DFT results

r2SCAN+U predicts that VB2O4 (space group Pbcn) has a crystallographic density D_x of 3.20 g/cm^3 and an energy relative to competing phases of 104 meV per atom.
r2SCAN+U predicts that V2Si3O9 (space group P321) has a crystallographic density D_x of 2.93 g/cm^3 and an energy relative to competing phases of 31 meV per atom.
r²SCAN predicts that SrMg3Zn2 (space group P6/mmm) has a crystallographic density D_x of 3.40 g/cm^3, an energy relative to competing phases of 23 meV per atom, a cohesive energy of 1.78 eV/atom and a N(E_F) of 0.59 per eV per atom.
r²SCAN gives AcTaO4 (space group Pnma) a crystallographic density D_x of 9.15 g/cm^3 and a cohesive energy of 7.32 eV/atom.
r²SCAN predicts that CaBiSbO6 (space group P312) has a crystallographic density D_x of 6.12 g/cm^3, an energy relative to competing phases of 42 meV per atom and a cohesive energy of 4.40 eV/atom.
r²SCAN gives SrPo3 (space group I4/mmm) a crystallographic density D_x of 7.44 g/cm^3, an energy relative to competing phases of 207 meV per atom and a N(E_F) of 0.72 per eV per atom.
r2SCAN+rVV10 predicts that Rb2MgGeTe4 (space group C2) has a crystallographic density D_x of 4.21 g/cm^3, an energy relative to competing phases of 37 meV per atom and a cohesive energy of 3.02 eV/atom.
r²SCAN predicts that SiO2 (silicon(IV) oxide) (space group P-421m) has a crystallographic density D_x of 1.70 g/cm^3, an energy relative to competing phases of 35 meV per atom and a cohesive energy of 6.44 eV/atom. Measurements on SiO2 (amorphous, fused quartz glass) find a density of 2.2 g/cm³ (293 K). Measurements on SiO2 (quartz, P3121) find a cohesive energy of 446 kcal/mol (298 K).
optB88-vdW predicts that AlSbTeS2 (space group Cmc21) has a crystallographic density D_x of 4.04 g/cm^3 and an energy relative to competing phases of 145 meV per atom.
r2SCAN+rVV10 gives (NO2)AlF4 (space group P21/c) a crystallographic density D_x of 2.93 g/cm^3 and a cohesive energy of 4.42 eV/atom.
r²SCAN predicts that DyLuO2S (space group P3m1) has a crystallographic density D_x of 8.41 g/cm^3 and an energy relative to competing phases of 4 meV per atom.
r2SCAN+rVV10 predicts that ZrNb5In2 (space group P-4m2) has a crystallographic density D_x of 8.54 g/cm^3, an energy relative to competing phases of 89 meV per atom, a cohesive energy of 5.71 eV/atom and a N(E_F) of 1.31 per eV per atom.
r2SCAN+rVV10 predicts that TlTe (space group Fm-3m) has a crystallographic density D_x of 8.69 g/cm^3, an energy relative to competing phases of 55 meV per atom, a cohesive energy of 2.65 eV/atom and a N(E_F) of 0.50 per eV per atom. As measured, TlTe (tetragonal, I4/mcm) has a density of 8.42 g/cm³.
LDA gives MgPdF6 (space group Pn-3) a crystallographic density D_x of 4.20 g/cm^3 and an energy relative to competing phases of 18 meV per atom. As measured, MgPdF6 (LiSbF6 type, R-3) has a density of 4.21 g/cm³ (X-ray).
vdW-DF3-opt2 predicts that LiTe2 (space group I4/mmm) has a crystallographic density D_x of 5.54 g/cm^3, an energy relative to competing phases of 124 meV per atom and a N(E_F) of 0.40 per eV per atom.
r²SCAN predicts that inverse spinel magnesium orthostannate (space group Imma) has a crystallographic density D_x of 4.76 g/cm^3, an energy relative to competing phases of 10 meV per atom and a cohesive energy of 5.08 eV/atom. Experiment gives Mg2SnO4 (spinel, Fd-3m) a density of 4.864 g/cm³ (X-ray density).
r²SCAN predicts that BaAcC4 (space group C2/m) has a crystallographic density D_x of 5.51 g/cm^3, an energy relative to competing phases of 28 meV per atom, a cohesive energy of 6.17 eV/atom and a N(E_F) of 0.19 per eV per atom.
r2SCAN+U predicts that CuFeO2 (copper(I) ferrite) (space group I-4m2) has a crystallographic density D_x of 4.44 g/cm^3 and an energy relative to competing phases of 122 meV per atom. As measured, CuFeO2 (delafossite, R-3m) has a density of 5.41 g/cm³ (natural mineral).
r²SCAN predicts that TbIn3F6 (space group R3) has a crystallographic density D_x of 5.02 g/cm^3 and an energy relative to competing phases of 174 meV per atom.
r2SCAN+D4 gives CdS2 (space group P63/mmc) a crystallographic density D_x of 3.95 g/cm^3 and an energy relative to competing phases of 469 meV per atom.
r2SCAN+U predicts that Cu2PtO3 (space group Cccm) has a crystallographic density D_x of 8.93 g/cm^3 and an energy relative to competing phases of -3 meV per atom.
r²SCAN predicts that TlYSiO4 (space group Pnma) has a crystallographic density D_x of 6.24 g/cm^3, an energy relative to competing phases of 69 meV per atom and a cohesive energy of 6.03 eV/atom.
r²SCAN predicts that Li2ScAlS4 (space group C2) has a crystallographic density D_x of 2.54 g/cm^3, an energy relative to competing phases of 110 meV per atom and a cohesive energy of 4.46 eV/atom.
r²SCAN gives RuOsGa2Al2 (space group P4/mmm) a crystallographic density D_x of 9.70 g/cm^3, a cohesive energy of 5.05 eV/atom and a N(E_F) of 0.078 per eV per atom.
r²SCAN predicts that MnFeP4 (space group P2/m) has a crystallographic density D_x of 4.99 g/cm^3 and a cohesive energy of 3.98 eV/atom.
r2SCAN+rVV10 gives TlSbTe2 (space group P21/c) a crystallographic density D_x of 7.10 g/cm^3, an energy relative to competing phases of 32 meV per atom and a cohesive energy of 2.73 eV/atom. In experiments on TlSbTe2 (R-3m), the density is 7.34 g/cm³ (X-ray density).
r²SCAN predicts that Cs2WO4 (space group Pnma) has a crystallographic density D_x of 5.19 g/cm^3, an energy relative to competing phases of -139 meV per atom and a cohesive energy of 5.33 eV/atom.
revTPSS predicts that γ-CuBe has a crystallographic density D_x of 6.37 g/cm^3 and a N(E_F) of 0.24 per eV per atom.
r²SCAN predicts that BaTa2O6 (barium metatantalate) (space group P4/mmm) has a crystallographic density D_x of 7.77 g/cm^3, an energy relative to competing phases of 56 meV per atom and a cohesive energy of 7.12 eV/atom. Measurements on BaTa2O6 (hexagonal, P6/mmm) find a density of 7.65 g/cm³ (experimental density).
r2SCAN+U predicts that MnNb2O6 (manganese(II) niobate) (space group P42/mnm) has a crystallographic density D_x of 5.27 g/cm^3 and an energy relative to competing phases of 39 meV per atom. In the lab, MnNb2O6 (columbite, Pbcn) shows a density of 5.316 g/cm³ (X-ray density).
r²SCAN predicts that Ti3S4 (space group P63/m) has a crystallographic density D_x of 3.40 g/cm^3, an energy relative to competing phases of -19 meV per atom, a cohesive energy of 5.36 eV/atom and a N(E_F) of 0.27 per eV per atom. Experimentally, Ti3S4 (R-3m) has a density of 3.82 g/cm³ (X-ray density, X-ray powder diffraction).
r2SCAN+rVV10 predicts that Sm11Ni4In9 (space group Cmmm) has a crystallographic density D_x of 8.30 g/cm^3, an energy relative to competing phases of -7 meV per atom and a N(E_F) of 0.54 per eV per atom.